Computed values

With r2SCAN with independent particles and HSE06's gap, at 589 nm, we obtain for CaC4O4 (space group C2/m) (gap: HSE06, wavelength: 589, thickness: 500) a refractive index n at 589 nm (below the direct band gap) of 1.87 and a refractive-index anisotropy Δn at 589 nm (when below the direct energy gap) of 0.572. With PBEsol with independent particles and HSE06's gap, at 589 nm, we obtain for LuAgMgS3 (space group R3m) (gap: HSE06, wavelength: 589, thickness: 500) a refractive index n at 589 nm (below the direct band gap) of 2.74 and a refractive-index anisotropy Δn at 589 nm (when below the direct energy gap) of 0.109. With PBEsol with independent particles and HSE06's gap, at 589 nm, we obtain for Ca3BeTiN4 (space group Pnna) (gap: HSE06, wavelength: 589, thickness: 500) a refractive index n at 589 nm (below the direct band gap) of 2.49 and a refractive-index anisotropy Δn at 589 nm (when below the direct energy gap) of 0.124. Calculations on rhombohedral NaAsF6 (space group R-3) (gap: HSE06, wavelength: 589, thickness: 500) with r2SCAN with independent particles and HSE06's gap, at 589 nm yield a refractive index n at 589 nm (below the direct band gap) of 1.37 and a refractive-index anisotropy Δn at 589 nm (when below the direct energy gap) of 0.000. With r2SCAN+rVV10 with independent particles and HSE06's gap, at 589 nm, we obtain for Rb2CdF4 (space group I4/mmm) (gap: HSE06, wavelength: 589, thickness: 500) a refractive index n at 589 nm (below the direct band gap) of 1.48 and a refractive-index anisotropy Δn at 589 nm (when below the direct energy gap) of 0.004. With r2SCAN with independent particles and G0W0's gap, at 589 nm, we obtain for Zr2SnO5 (space group P2_1/c) (gap: G0W0, wavelength: 589, thickness: 500) a refractive index n at 589 nm (below the direct band gap) of 2.35 and a refractive-index anisotropy Δn at 589 nm (when below the direct energy gap) of 0.061. With r2SCAN+rVV10 with independent particles and HSE06's gap, at 589 nm, we obtain for K2NaPO4 (space group I-4) (gap: HSE06, wavelength: 589, thickness: 500) a refractive index n at 589 nm (below the direct band gap) of 1.55 and a refractive-index anisotropy Δn at 589 nm (when below the direct energy gap) of 0.001. Calculations on Cs2Sn2S5 (space group P-43m) (gap: G0W0, wavelength: 589, thickness: 500) with r2SCAN+rVV10 with independent particles and G0W0's gap, at 589 nm yield a refractive index n at 589 nm (below the direct band gap) of 1.93 and a refractive-index anisotropy Δn at 589 nm (when below the direct energy gap) of 0.000.